compound	space group	case	method	remark	result
missing O atom near the interface of a SiO2 film on Si(110)	-	2.4 Å into the amorphous SiO2 from interface 1, at a site bonded to 2 Si, Fermi level at the VBM of Si, against O2 molecules	HSE06 hybrid DFT	one site in one model; not checked against measurements	ΔH_f (q = +1) 7.79 eV; ΔH_f (q = 0) 5.51 eV
gaseous SnH	-	name: tin monohydride	binary-encounter-Bethe (BEB) theory on G0W0 levels//ωB97X-D3(BJ)	not checked against measurements	rate coefficient for ionization by electron impact (Maxwell–Boltzmann distribution, k_BT_e = 2 eV) 1e-15 m³/s; rate coefficient for ionization by electron impact (Maxwell–Boltzmann distribution, k_BT_e = 3 eV) 4.9e-15 m³/s; rate coefficient for ionization by electron impact (Maxwell–Boltzmann distribution, k_BT_e = 5 eV) 2e-14 m³/s; rate coefficient for ionization by electron impact (Maxwell–Boltzmann distribution, k_BT_e = 10 eV) 6.7e-14 m³/s
clean β-Ga2O3(010) surface	-	Cl atom (bonded to 2 Ga of the surface) of reacted SiH2Cl2 (split into SiH2 (on O) and 2 × Cl (on Ga)), coverage 0.73 per nm²	r2SCAN ΔSCF on r2SCAN+rVV10 geometries	its lab check passed, but had no case like this; the surface is metastable, as it has a lower form; other products may be lower	Cl 2p3/2 binding energy (referenced to the vacuum level of the adsorbate-free surface, calibrated to one measured line) 205.54 eV
am-InGaZnO4	-	O atom (bonded to 1 In, 1 Ga and 2 Zn; 3.64 Å from the defect) at an O vacancy (charge +2; the missing O was bonded to 1 In, 1 Ga and 2 Zn; nearest metals Zn at 1.9 Å, Ga at 2.0 Å, Zn at 2.4 Å, In at 2.5 Å and Ga at 3.2 Å)	LAK on r2SCAN geometries	such values missed their lab check; a learned potential made the glass	¹⁷O quadrupole coupling constant (C_Q) 1.81 MHz
rock salt AlN with As on 8.33% of the anion sites	-	stress-free, Al48N44As4 cell	HSE06 on r2SCAN+rVV10 geometries	this method missed its lab check	calculated energy band gap (counting any defect levels) 2.27 eV
amorphous ternary oxide containing gallium and zinc in a mole ratio of 2 to 1	-	O atom (bonded to 3 Ga; 3.28 Å from the defect) at an O vacancy (charge +2; the missing O was bonded to 3 Ga; nearest metals Ga at 2.0 Å, Ga at 2.5 Å, Ga at 3.1 Å, Ga at 3.5 Å and Ga at 3.5 Å)	HSE06 on r2SCAN geometries	such values missed their lab check; a learned potential made the glass	¹⁷O quadrupole coupling constant (C_Q) 4.98 MHz
ordered Hf0.5Zr0.5O2	No. 7	substitutional Au on the Hf site, net spin 1 μB at charge -2 and 0 μB at charge -3	HSE06 hybrid DFT	it has rearranged away from the named sites	(-2/-3) CTL above the VBM 3.30 eV; (-2/-3) CTL below the CBM 2.32 eV
Al(C2H5)3 on PF3-covered, Al-terminated RuAl(100) (PF3 coverage 1.9 nm⁻²)	-	1.07 nm² cell	RPBE//rev-vdW-DF2	the same calculation in rev-vdW-DF2 missed its lab check on clean surfaces; an adsorbed state may be short-lived	E_ads (negative if bound) -0.25 eV; E_ads − E_ads(clean surface), positive if weaker 0.05 eV
gas-phase protolysis Ni(CH2CHCH2)Cp + CH3CH(CH3)OH → Ni(CH3CH(CH3)O)Cp + CH3CHCH2	-	-	PBE0-D3(BJ)//ωB97X-D3(BJ)	the same calculation in ωB97M-V missed its lab check on activation energies; spin-contaminated	ΔH‡(298 K) relative to separated reactants on the singlet surface 59.1 kJ mol⁻¹
amorphous In-Zn oxide (In:Zn = 2:1)	-	O atom (neighbours In at 2.17 Å (which has 6 O), In at 2.20 Å (3 O), In at 2.23 Å (6 O), In at 2.34 Å (6 O); 3.5 Å from the defect) at an O vacancy (charge 0; the missing O was bonded to 3 In; nearest metals In at 1.7 Å, In at 1.8 Å, In at 2.8 Å, In at 3.3 Å and In at 3.7 Å), 1 eV broadening, energy scale calibrated to ZnO's measured peak	r2SCAN with a full core hole	such values missed their lab check; a learned potential made the glass	leading-edge position of the O K-edge XAS at σ_abs = 0.25 Mb 530.98 eV; center of gravity of the O K-edge absorption from 528 to 548 eV 537.95 eV; O K-edge NEXAFS peak position (1st of 3) 533.2 eV; E_peak (O K-edge XAS, 2nd of 3 peaks) 536.6 eV; energy of the 3rd of 3 peaks in the O K-edge XAS spectrum 538.6 eV
Mo(N(CH3)2)4 adsorbed on Mo(321) precovered with 6.6 CO per nm²	-	1.67 nm² cell	rev-vdW-DF2	the layer rearranges into a higher form than its reference, and a lower one may exist	net QTAIM charge on the adsorbate -0.09 e; work function shift upon adsorption -1.24 eV; highest harmonic wavenumber of the adsorbate 3110 cm-1
TiN	No. 225	vacancy-mediated migration of Rh, on Ti's site, paired with a vacancy of Ti	optB86b-vdW on r2SCAN geometries	not checked against measurements	E_b(solute–vacancy), with E_b > 0 for attraction 0.43 eV
MeOH adsorbed on AlN(0001), with three F for every four top Al atoms	-	coverage 1.00 per nm², intact	r2SCAN+rVV10	the slab has an unscreened polarization field; a bond of the surface opens	net atoms-in-molecules (Bader) charge on the adsorbate 0.01 e; adsorption-induced vacuum level shift -0.18 eV
Si2CN4	No. 41	substitutional S on the N site, on the 8b site with 1 C neighbours at a mean 1.21 Å	HSE06 hybrid DFT	the carriers may be the host's own; a charge may not be stable; this method missed its lab check	lower limit of the stable charge states -2 e
Zn_6 cluster on the bare buckled-dimer Si(100) surface in its p(2×2) cell	-	lowest form found, unreacted with the surface	HSE06+D3(BJ)//r2SCAN+rVV10	the same calculation in r2SCAN+rVV10 missed its lab check	energy gain per atom on clustering of isolated adatoms (positive if clustering is favourable) 0.30 eV; energy released per atom on forming the adsorbed cluster from free gas-phase atoms (positive if exothermic) 1.61 eV; binding energy relative to separate adsorbed clusters of 4 and 2 atoms (positive if bound) 0.62 eV
alpha-Al2O3	-	substitutional N on the O site, net spin 0 μB at charge +1 and 1 μB at charge 0	HISS	the spin is unsure; a lower electronic state was found; one vibration describes it poorly; from an extrapolated curve; such barriers missed their lab check, and real ones can be far lower	classical barrier for electron capture at charge state +1 (configuration-coordinate diagram) 0.27 eV
amorphous Al2O3 on amorphous InGaZnO4	-	added Cl atom (bonded to 2 Al at 2.36 to 2.42 Å with an angle of 109°; 0.3 Å into the amorphous Al2O3 from the interface) at an O vacancy with added 2 Cl (charge 0; 0.4 Å into the amorphous InGaZnO4 from the interface) in a stack	HSE06 ΔSCF	atoms' shifts narrowly missed their lab check; one small model of the interface; includes a wider rearrangement of the stack	core-level Cl 2p3/2 binding energy (on a scale that puts the mean O 1s line of the amorphous Al2O3 at 531 eV, calibrated to one measured line of each element) 198.92 eV
sodium and gallium co-doped zinc blende ZnO, 4.17 at.% Na and 4.17 at.% Ga on the cation sublattice	-	stress-free, one quasi-random Zn44Na2Ga2O48 cell	HSE06 on r2SCAN+rVV10 geometries	not checked against measurements	E − E_wz 33.3 meV per formula unit
surface reaction NH(ads) → H(ads) + N(ads) on Si/Ti-terminated Ti5Si3(0001)	-	-	harmonic transition-state theory on RPBE//rev-vdW-DF2	the program warned about an electronic state; an adsorbed atom has sunk below the surface	log10 of the reverse rate constant in s⁻¹ at 300 °C, per site at unit coverages -16.5
NiSi2	No. 225	O bound to the Ni vacancy, O next to 2 Si, including the vacancy's formation, O taken from H2O with release of H2, removed Ni referred to the pure element	r2SCAN meta-GGA	not checked against measurements	solution energy without ZPE correction 2.88 eV; zero-point-corrected energy of solution ΔE_sol 2.67 eV
ferroelectric Ta2Bi2SrO9	-	substitutional W on the Sr site	r2SCAN with HSE06 band edges	spin-orbit coupling matters here, and is left out; less sure for a partly filled d or f shell; the host's gap is unsure	(+4/+3) CTL above the VBM 2.63 eV; (+4/+3) CTL below the CBM 1.13 eV; (+3/+2) CTL above the VBM 3.08 eV; (+3/+2) CTL below the CBM 0.69 eV; (+2/+1) CTL above the VBM 3.33 eV; (+2/+1) CTL below the CBM 0.44 eV
bare rutile TiO2(110)	-	recoil ejection of Ti from the surface, kick along the outward normal to the Ti atom, which has 5 Ti-O bonds to the surface and lies 1.44 Å below the highest atom, 1.15 nm² cell at 0 K, one trajectory after a recoil of 27.24 eV	r2SCAN molecular dynamics	-	local moment μ_Ti (within atomic spheres, t = 47.13 fs) 2.12 μ_B; local moment μ_Ti (within atomic spheres, t = 57.1 fs) 2.26 μ_B; local moment μ_Ti (within atomic spheres, t = 70.62 fs) 2.30 μ_B; local moment μ_Ti (within atomic spheres, t = 85.46 fs) 2.31 μ_B
interstitially incorporated Au in amorphous Ni60Nb40	-	relaxed from the largest voids, mean over sites	r2SCAN meta-GGA	this method missed its lab check; a learned potential made the glass; single hops understate the barrier to diffusion	lowest barrier for a single hop 1.16 eV
extra Mg atom in H-free amorphous silicon oxycarbide with 9% C	-	charge 0, mean over cells' lowest sites	r2SCAN+rVV10 on r2SCAN geometries	not checked against measurements; the glass is a bond-switching model	insertion energy relative to bulk Mg -0.59 eV; insertion energy relative to an isolated Mg atom -2.40 eV
CHC-precovered Rh(111) (4.0 CHC per nm²) with adsorbed H2	-	1.01 nm² cell	r2SCAN+rVV10//rev-vdW-DF2	the same calculation in rev-vdW-DF2 missed its lab check on clean surfaces; the surface itself rearranges; an adsorbed state may be short-lived; the slab's lower magnetic state isn't used	E_ads (negative if bound) -0.45 eV
zinc blende GaAs	-	complex of substitutional O on the As site and a vacant As site, net spin 1 μB at charge +1 and 0 μB at charge 0, in a metastable form at charge +1	r2SCAN meta-GGA	one charge is never the lowest (negative U); such values missed their lab check	lattice relaxation energy in charge state 0, starting from the relaxed structure of charge state +1 0.29 eV
wurtzite ZnO	No. 186	complex of substitutional Ag on the Zn site and a vacant Zn site, net spin 2 μB at charge +1 and 1 μB at charge 0	DD-r2SCAN	the spin is unsure; the carrier changes its orbital on the way; other motions may carry the capture; such barriers missed their lab check, and real ones can be far lower	Marcus barrier for conduction-band electron capture by the +1 charge state 1.29 eV
perovskite CaTiO3 with K substituting for 2 Ca and 1 missing O per 8 formula units	-	lowest arrangement found, stress-free, space group Pm, pseudocubic axes a ≤ b ≤ c	DFT (PBEsol)	not checked against measurements; the perovskite cell's tilts and polarity may come from its cation order	average cation–anion–cation bond angle between linked octahedra 159.3 degrees
TaN	No. 189	interstitial Ga	PBEsol on r2SCAN geometries	not checked against measurements; may not be converged with the cell's size; it pushes an atom of N off its site	heat of solution of Ga from bulk gallium 7.73 eV
a-In–Ga–Zn–O with cation ratio In:Ga:Zn = 1:3:6	-	Zn atom (bonded to 5 O; to 4 O without the defect; 2.28 Å from the defect) at an O vacancy (charge +2; the missing O was bonded to 1 In and 3 Zn; nearest metals Zn at 2.2 Å, Zn at 2.2 Å, Zn at 2.3 Å, In at 2.4 Å and Zn at 3.0 Å)	LAK on r2SCAN geometries	such values missed their lab check; a learned potential made the glass; includes a lasting rearrangement of the glass	⁶⁷Zn quadrupole coupling C_Q (eQV_zz/h) 13.7 MHz
baddeleyite-type HfO2	-	complex of substitutional Lu on the Hf site and substitutional S on the O site, charge 0, spin 1/2, on the O site with 3 Hf at a mean 2.08 Å, about C1 symmetry, nucleus: S with 2 O at 2.35 to 2.57 Å, 3 Hf at 2.44 to 2.76 Å and 1 Lu at 2.89 Å, part of the defect and with the most spin	HSE06 hybrid DFT	this charge is never the stable one; the isotropic part lacks core polarization	³³S HFC tensor principal component (smallest in magnitude) -30.7 MHz; principal component of A(³³S) with the second-largest magnitude -31.2 MHz; largest-magnitude principal value of the ³³S hyperfine tensor 149 MHz
BAs (F-43m) with Te on 1.56% of the As sites (5.7×10²⁰ cm⁻³)	-	periodic array of neutral dopants, at the undoped r2SCAN lattice, no spin-orbit coupling	TASK on r2SCAN geometries	not checked against measurements	Fermi energy above the conduction band edge for jellium doping of the pure host to the same electron density 0.205 eV